First-principles data

With HISS, we obtain for a regular Si-Si bond with added OH near the interface of nitrided SiO2 on Si(001) (1.2 Å from interface 1 on the Si side) (remark: one site in one model; a lower structure may be missing; not checked against measurements) a passivation reaction energy (negative if exothermic) exchanging atoms with O2 molecules and H2 molecules (Fermi level at mid-gap of Si) of -3.29 eV and a passivation reaction energy (negative if exothermic) from H2O, releasing 1/2 H2 (Fermi level at mid-gap of Si) of -0.53 eV.